{"formula": "chalcopyrite CdSiAs2", "sg": "I-42d", "xc": "DFT-PBEsol", "stiffness matrix element C44 [GPa]": 44.19, "ν_H": 0.293, "speed of sound (longitudinal, polycrystalline) [km/s]": 4.682, "transverse wave speed c_T in a polycrystalline solid [km/s]": 2.534, "Debye temperature from elastic constants [K]": 293.1}
{"formula": "tetragonal TaN", "sg": "I41md", "xc": "DFT-r2SCAN", "stiffness matrix element C44 [GPa]": 248.7, "ν_H": 0.199, "speed of sound (longitudinal, polycrystalline) [km/s]": 6.920, "transverse wave speed c_T in a polycrystalline solid [km/s]": 4.243, "Debye temperature from elastic constants [K]": 631.4}
{"formula": "tetragonal FeMnGe4", "sg": "I422", "xc": "PET-OMat-S (machine-learned potential)", "stiffness matrix element C44 [GPa]": 48.63, "ν_H": 0.228, "speed of sound (longitudinal, polycrystalline) [km/s]": 5.119, "transverse wave speed c_T in a polycrystalline solid [km/s]": 3.038, "Debye temperature from elastic constants [K]": 409.1}
{"formula": "rhombohedral SnTiCo2O6", "sg": "R3", "xc": "MACE-MPA-0 (machine-learned potential)", "stiffness matrix element C44 [GPa]": 51.47, "maximum zone-centre phonon frequency ω_max of the modelled cell [cm⁻¹]": 632.4}
{"formula": "ScInN2", "sg": "R-3m", "xc": "PET-OMat-S (machine-learned potential)", "stiffness matrix element C44 [GPa]": 90.97}
{"formula": "hexagonal InMo3Te3", "sg": "P63/m", "xc": "DFT-PBEsol", "remark": "doubtful", "stiffness matrix element C44 [GPa]": 28.78, "ν_H": 0.248, "speed of sound (longitudinal, polycrystalline) [km/s]": 3.180, "transverse wave speed c_T in a polycrystalline solid [km/s]": 1.841, "Debye temperature from elastic constants [K]": 210.0}
{"formula": "rhombohedral Cu3AgO2", "sg": "R-3m", "xc": "MACE-MPA-0 (machine-learned potential)", "stiffness matrix element C44 [GPa]": 2.43, "ν_H": 0.465, "speed of sound (longitudinal, polycrystalline) [km/s]": 3.534, "transverse wave speed c_T in a polycrystalline solid [km/s]": 0.903, "Debye temperature from elastic constants [K]": 125.7}
{"formula": "hexagonal AgCaP", "sg": "P-62m", "xc": "DFT-PBEsol", "remark": "doubtful", "stiffness matrix element C44 [GPa]": 51.08, "ν_H": 0.246, "speed of sound (longitudinal, polycrystalline) [km/s]": 5.229, "transverse wave speed c_T in a polycrystalline solid [km/s]": 3.034, "Debye temperature from elastic constants [K]": 374.6}
{"formula": "trigonal Sn2Ge3Si3", "sg": "P3m1", "xc": "SevenNet-0 (machine-learned potential)", "stiffness matrix element C44 [GPa]": 3.21, "ν_H": 0.419, "Vickers hardness (empirical model) [GPa]": 1.334}
{"formula": "cubic LiNaSe", "sg": "F-43m", "xc": "DFT-PBE", "stiffness matrix element C44 [GPa]": 8.27}
{"formula": "trigonal Zn2Co3", "sg": "P3m1", "xc": "PET-OMat-S (machine-learned potential)", "stiffness matrix element C44 [GPa]": 57.07}
{"formula": "rhombohedral SnGeSeTe", "sg": "R3m", "xc": "PET-MAD-S 1.6 (machine-learned potential)", "stiffness matrix element C44 [GPa]": 27.25, "ν_H": 0.225, "speed of sound (longitudinal, polycrystalline) [km/s]": 2.978, "transverse wave speed c_T in a polycrystalline solid [km/s]": 1.774, "Debye temperature from elastic constants [K]": 191.5}
{"formula": "trigonal Al3PAs2", "sg": "P3m1", "xc": "PET-OMat-S (machine-learned potential)", "stiffness matrix element C44 [GPa]": 36.78, "ν_H": 0.257, "Vickers hardness (empirical model) [GPa]": 6.289, "speed of sound (longitudinal, polycrystalline) [km/s]": 6.305, "transverse wave speed c_T in a polycrystalline solid [km/s]": 3.606, "Debye temperature from elastic constants [K]": 421.8}
{"formula": "L12 PtNi3", "sg": "Pm-3m", "xc": "DFT-PBEsol", "stiffness matrix element C44 [GPa]": 140.9, "largest local magnetic moment (spin contribution) [μ_B]": 0.699, "ν_H": 0.311, "speed of sound (longitudinal, polycrystalline) [km/s]": 5.293, "transverse wave speed c_T in a polycrystalline solid [km/s]": 2.774, "Debye temperature from elastic constants [K]": 407.3}
{"formula": "rhombohedral NbTaLiNaO6", "sg": "R3", "xc": "SevenNet-0 (machine-learned potential)", "stiffness matrix element C44 [GPa]": 41.11, "maximum zone-centre phonon frequency ω_max of the modelled cell [cm⁻¹]": 888.5, "ΔE_mix vs. R3 Li2TaNbO6 and R3 Na2TaNbO6 [meV atom⁻¹]": 14.17, "ν_H": 0.272, "speed of sound (longitudinal, polycrystalline) [km/s]": 5.313, "transverse wave speed c_T in a polycrystalline solid [km/s]": 2.976}
{"formula": "rhombohedral InScO3", "sg": "R-3", "xc": "SevenNet-l3i5+D3(BJ) (machine-learned potential)", "stiffness matrix element C44 [GPa]": 68.78, "ν_H": 0.323, "speed of sound (longitudinal, polycrystalline) [km/s]": 6.758, "transverse wave speed c_T in a polycrystalline solid [km/s]": 3.456, "Debye temperature from elastic constants [K]": 498.3}
{"formula": "tetragonal Al5Cu2NiCo2", "sg": "P4mm", "xc": "PET-OMat-S (machine-learned potential)", "stiffness matrix element C44 [GPa]": 112.5, "ν_H": 0.296}
{"formula": "trigonal Sb2Ge2Se5", "sg": "P-3m1", "xc": "DFT (LDA)", "remark": "doubtful", "stiffness matrix element C44 [GPa]": 42.10, "ν_H": 0.220}
{"formula": "CuMg2GaS4", "sg": "I-42m", "xc": "SevenNet-0 (machine-learned potential)", "stiffness matrix element C44 [GPa]": 32.34, "maximum zone-centre phonon frequency ω_max of the modelled cell [cm⁻¹]": 329.6}
{"formula": "CsK3I2Br2", "sg": "I4/mmm", "xc": "DFT-PBE", "stiffness matrix element C44 [GPa]": 3.57, "maximum zone-centre phonon frequency ω_max of the modelled cell [cm⁻¹]": 110.4, "ν_H": 0.281, "speed of sound (longitudinal, polycrystalline) [km/s]": 2.471, "transverse wave speed c_T in a polycrystalline solid [km/s]": 1.364, "Debye temperature from elastic constants [K]": 125.6}
{"formula": "Zn6Te4SSe", "sg": "P-4m2", "xc": "Stillinger-Weber (force field)", "stiffness matrix element C44 [GPa]": 31.73, "maximum zone-centre phonon frequency ω_max of the modelled cell [cm⁻¹]": 410.5, "ΔE_mix vs. P-4m2 Zn6S5Se and P-4m2 Zn6Te5Se [meV atom⁻¹]": 19.76}
{"formula": "trigonal AlGa2As2Sb", "sg": "P3m1", "xc": "PET-OMat-S (machine-learned potential)", "stiffness matrix element C44 [GPa]": 29.75, "ν_H": 0.245, "Vickers hardness (empirical model) [GPa]": 5.078, "speed of sound (longitudinal, polycrystalline) [km/s]": 4.601, "transverse wave speed c_T in a polycrystalline solid [km/s]": 2.672, "Debye temperature from elastic constants [K]": 299.0}
{"formula": "trigonal Sn3CSi20", "sg": "P3m1", "xc": "MACE-MPA-0 (machine-learned potential)", "stiffness matrix element C44 [GPa]": 33.23, "maximum zone-centre phonon frequency ω_max of the modelled cell [cm⁻¹]": 510.1, "ΔE_mix vs. P3m1 SnSi5 and P3m1 CSi5 [meV atom⁻¹]": -14.49}
{"formula": "hexagonal Bi4AgCoHf12", "sg": "P-62m", "xc": "MACE-MPA-0 (machine-learned potential)", "stiffness matrix element C44 [GPa]": 67.62, "maximum zone-centre phonon frequency ω_max of the modelled cell [cm⁻¹]": 232.2, "ΔE_mix vs. P-62m Hf6CoBi2 and P-62m Hf6AgBi2 [meV atom⁻¹]": -10.73, "ν_H": 0.318, "speed of sound (longitudinal, polycrystalline) [km/s]": 3.621, "transverse wave speed c_T in a polycrystalline solid [km/s]": 1.872}